Calculated properties

With PBEsol, we obtain for the (112̄0) facet of C₂Si in P3m1 (5.9 Å thick) a calculated electronic band gap of 0.4 eV.
Calculations on Ir₃Te₅Se in Cm with PBEsol yield an enthalpy of formation of -0.3 eV per atom.